Q: What does HISS give for an O vacancy with added N near the interface of amorphous Al2O3 on bixbyite In2O3(001) (5.2 Å into the amorphous Al2O3 from interface 1) (remark: one site in one model; one charge is only metastable; includes a wider rearrangement of the stack; the same calculation in HSE06 missed its lab check)?
A: The charge-transition level (+2/+1) above the valence band edge of bixbyite In2O3 is 3.60 eV.